Simulation summary

Calculations on S-substituted cubic BN (F-43m) ([S] = 5.3×10²¹ cm⁻³, 6.25% of N sites) (periodically repeated neutral dopants, lattice constants fixed at the undoped r2SCAN values, no SOC) with DFT-r2SCAN (remark: not checked against measurements) yield a shift of the valence band edge on doping (aligned at the host's cores) of 0.051 eV, a spectral weight kept by the valence band edge of 95 %, a share of the valence band edge on S of 8.5 %, a shift of the conduction band edge on doping (aligned at the host's cores) of -0.418 eV, a spectral weight kept by the conduction band edge of 98 % and a share of the conduction band edge on S of 12 %.
Calculations on 2H-stacked MoS2 (P63/mmc) in which tungsten substitutes for 4.17% of the molybdenum atoms (impurity density 7.7×10²⁰ cm⁻³) (bulk layered host at its undoped r2SCAN+rVV10 lattice constants, regularly spaced neutral dopants, without spin-orbit effects) with LAK on r2SCAN+rVV10 geometries (remark: not checked against measurements) yield a shift of the valence band edge on doping (aligned at the host's cores) of 0.002 eV, a spectral weight kept by the valence band edge of 100 %, a share of the valence band edge on W of 2.0 %, a shift of the conduction band edge on doping (aligned at the host's cores) of 0.003 eV, a spectral weight kept by the conduction band edge of 97 % and a share of the conduction band edge on W of 0.6 %.
With LAK on r2SCAN geometries, we obtain for InN (space group P63mc) with 2.78% Se occupancy of the N sites (8.9×10²⁰ Se atoms per cm³) (periodically repeated neutral dopants, lattice constants fixed at the undoped r2SCAN values, no SOC) (remark: not checked against measurements) a shift of the valence band edge on doping (aligned at the host's cores) of -0.034 eV, a spectral weight kept by the valence band edge of 97 %, a share of the valence band edge on Se of 1.2 %, a shift of the conduction band edge on doping (aligned at the host's cores) of -0.008 eV, a spectral weight kept by the conduction band edge of 98 % and a share of the conduction band edge on Se of 0.8 %.
With TASK on r2SCAN geometries, we obtain for F-43m ZnSe containing 3.4×10²⁰ cm⁻³ of Br_Se defects (1.56% of Se sites) (periodically repeated neutral dopants, lattice constants fixed at the undoped r2SCAN values, no SOC) (remark: not checked against measurements) a shift of the valence band edge on doping (aligned at the host's cores) of -0.028 eV, a spectral weight kept by the valence band edge of 97 %, a share of the valence band edge on Br of 0.2 %, a shift of the conduction band edge on doping (aligned at the host's cores) of -0.056 eV, a spectral weight kept by the conduction band edge of 99 % and a share of the conduction band edge on Br of 0.6 %.